| Crystal | Symmetry | Functional | Formation energy [eV per atom] |
|---|---|---|---|
| TlNbSe2 | P-6m2 | r2SCAN+rVV10 | -0.87 |
| NiTeO3 | Pnma | r2SCAN+U | -1.18 |
| Na$_{3}$Ni$_{5}$O$_{10}$Br$_{2}$ | No. 1 | r2SCAN+U | -1.06 |
| Cs$_{3}$BaF$_{5}$ | No. 10 | r2SCAN | -3.22 |